OFR2 run on WSe2 in No. 205, external pressure of 8 GPa finished: mean density of states in a window of roughly ±0.4 eV centred on EF = 1.088 states/eV per atom
PBEsol run on Zn3Ni2CoIr3Y6 in No. 44 finished: mean density of states in a window of roughly ±0.4 eV centred on EF = 0.663 states/eV per atom
r2SCAN run on TlInSn2Bi2 in Cm (remark: doubtful) finished: mean density of states in a window of roughly ±0.4 eV centred on EF = 0.456 states/eV per atom
PBEsol run on TiWMo2Co12 in P-6m2 finished: mean density of states in a window of roughly ±0.4 eV centred on EF = 0.952 states/eV per atom
BEEF-vdW run on CoNiPt2 in Pmmm, Pmmm order with 17% unlike pairs finished: mean density of states in a window of roughly ±0.4 eV centred on EF = 1.251 states/eV per atom, spin polarization ratio near the Fermi energy = -47.87 %, highest spin magnetic moment among all atomic sites = 1.874 Bohr magnetons
rVV10 run on NbSn2TiSe8 in No. 156, biaxially strained by -1% in the (0001) plane finished: mean density of states in a window of roughly ±0.4 eV centred on EF = 0.377 states/eV per atom, total energy per atom referenced to zero strain = 1.827 meV per atom, average in-plane normal stress (+ tensile, − compressive) = -1.226 GPa
LDA run on Sn2CuAuNi8 in No. 156 finished: mean density of states in a window of roughly ±0.4 eV centred on EF = 1.006 states/eV per atom
GAM run on Ni3CoHf4Ge4 in No. 121, biaxially strained by +2% in the (001) plane finished: mean density of states in a window of roughly ±0.4 eV centred on EF = 0.649 states/eV per atom
HSE12s run on Ru3WNb2Ti2 in No. 107 finished: mean density of states in a window of roughly ±0.4 eV centred on EF = 0.333 states/eV per atom
optB88-vdW run on Ta2V2CrRh in Pm finished: mean density of states in a window of roughly ±0.4 eV centred on EF = 0.829 states/eV per atom
LDA run on MoWNbTa in No. 65 finished: mean density of states in a window of roughly ±0.4 eV centred on EF = 0.733 states/eV per atom
LDA run on thortveitite-type Cu2As2O7, +1.6% [001] uniaxial strain, lateral dimensions fixed (remark: doubtful: the run may have ended in a false, metastable or unconverged electronic or spin state) finished: mean density of states in a window of roughly ±0.4 eV centred on EF = 0.399 states/eV per atom, highest spin magnetic moment among all atomic sites = 0.002 Bohr magnetons
OFR2 run on Fe15Mn in No. 221 finished: mean density of states in a window of roughly ±0.4 eV centred on EF = 0.856 states/eV per atom, spin polarization ratio near the Fermi energy = 36.35 %, highest spin magnetic moment among all atomic sites = 2.457 Bohr magnetons
TM run on BiBaO3 in No. 221 (remark: doubtful: the cells may differ in a second way, such as a distortion that only some of them made, so their differences needn't come from the stated change) finished: mean density of states in a window of roughly ±0.4 eV centred on EF = 0.148 states/eV per atom
r2SCAN+rVV10+SOC run on Hf7TaN4 in No. 156, biaxially strained by -0.8% in the (0001) plane finished: mean density of states in a window of roughly ±0.4 eV centred on EF = 0.523 states/eV per atom
LDA run on WVTa4 in No. 47 finished: mean density of states in a window of roughly ±0.4 eV centred on EF = 1.250 states/eV per atom
r2SCAN+D3(BJ) run on TaW3S4Se4 in Imm2, -2.4% biaxial strain in the (010) plane finished: mean density of states in a window of roughly ±0.4 eV centred on EF = 0.303 states/eV per atom, total energy per atom referenced to zero strain = 19.42 meV per atom, average in-plane normal stress (+ tensile, − compressive) = -6.635 GPa
HISS run on W8Ta2Al in No. 12 finished: mean density of states in a window of roughly ±0.4 eV centred on EF = 0.388 states/eV per atom
LDA run on Co2P in No. 225 finished: mean density of states in a window of roughly ±0.4 eV centred on EF = 0.719 states/eV per atom, polycrystalline shear modulus in the Voigt-Reuss-Hill approximation = 124.3 GPa, Young's modulus E in the Hill approximation = 321.9 GPa, highest phonon frequency at q = 0 for the cell used in the calculation = 452.5 cm^-1, Poisson's ratio from the Hill-averaged bulk and shear moduli = 0.295, longitudinal wave velocity of the polycrystalline aggregate = 7.478 km/s
r2SCAN+rVV10 run on Ag2LaSrSi2 in No. 51 finished: mean density of states in a window of roughly ±0.4 eV centred on EF = 0.476 states/eV per atom
HSEsol run on ReWCr10 in P-1 finished: mean density of states in a window of roughly ±0.4 eV centred on EF = 0.490 states/eV per atom
PBEsol run on NbMoCo in Cm, I4mm order finished: mean density of states in a window of roughly ±0.4 eV centred on EF = 0.964 states/eV per atom
r2SCAN run on Pd5Ni5Nb2 in No. 47 finished: mean density of states in a window of roughly ±0.4 eV centred on EF = 0.794 states/eV per atom
PBEsol run on SnZr5Si2 in No. 140 finished: mean density of states in a window of roughly ±0.4 eV centred on EF = 0.964 states/eV per atom
GAM run on Sn8Au2Ni3Co in No. 6 finished: mean density of states in a window of roughly ±0.4 eV centred on EF = 0.389 states/eV per atom
r2SCAN run on Au5Cr in No. 12 finished: mean density of states in a window of roughly ±0.4 eV centred on EF = 0.342 states/eV per atom, highest spin magnetic moment among all atomic sites = 3.894 Bohr magnetons
MS-B86bl run on Hf4CO in No. 47 finished: mean density of states in a window of roughly ±0.4 eV centred on EF = 0.443 states/eV per atom
HSEsol run on W3ZrHf2N6 in No. 189 finished: mean density of states in a window of roughly ±0.4 eV centred on EF = 0.107 states/eV per atom
r2SCAN+rVV10 run on Sn2VTaSe8 in No. 2 finished: mean density of states in a window of roughly ±0.4 eV centred on EF = 0.367 states/eV per atom, spin polarization ratio near the Fermi energy = 34.09 %, highest spin magnetic moment among all atomic sites = 1.758 Bohr magnetons
r2SCAN+SOC run on BiIn5Au6 in No. 155, +3% uniaxial strain parallel to [1-100] finished: mean density of states in a window of roughly ±0.4 eV centred on EF = 0.359 states/eV per atom
PBEsol run on MnIr4 in No. 12, external pressure of 8 GPa finished: mean density of states in a window of roughly ±0.4 eV centred on EF = 0.923 states/eV per atom, highest spin magnetic moment among all atomic sites = 2.059 Bohr magnetons
AM05 run on Ti2ZrHfAs2 in No. 107 finished: mean density of states in a window of roughly ±0.4 eV centred on EF = 0.591 states/eV per atom